First-principles data

In2Ag2S3O (Pm, no. 6) was studied in GGA-PBEsol (remark: doubtful: the cell and its end members may not have kept one structure), where its energy of mixing from AgInO2 and AgInS2 in the R-3m structure equals 26.14 meV/atom.